Calculated properties

Calculations on PbLa2TiO6 (space group R-3) with MACE-MPA-0 (machine-learned potential) yield a min. optical phonon freq. at Γ (imag. as negative) of 47.21 cm^-1.